Calculated properties

Within HSE06, triclinic Co2GeO3 [P-1] is found to have a sizes of the largest moments within atomic spheres (Co) of 2.54 μB.